Calculations on monoclinic InPaO$_4$ (No. 15) with r2SCAN yield a density of 8.81 g/cm³, an energy above competing phases of 3 meV/atom and a cohesive energy of 6.37 eV/atom.